Simulation summary

[r2SCAN] tetragonal Hf2W2Re2Os intermetallic [I4/mmm], no spin: volume = 16.5 Å³/atom
[r2SCAN+rVV10] tetragonal cesium rhodium chloride (Cs2RhCl6) [I4/mmm]: volume = 28.5 Å³/atom
[r2SCAN] cubic Li7Rh intermetallic [Fm-3m]: volume = 15.6 Å³/atom
[r2SCAN+D4] monoclinic Li4P2Se6 [C2/m]: volume = 21.3 Å³/atom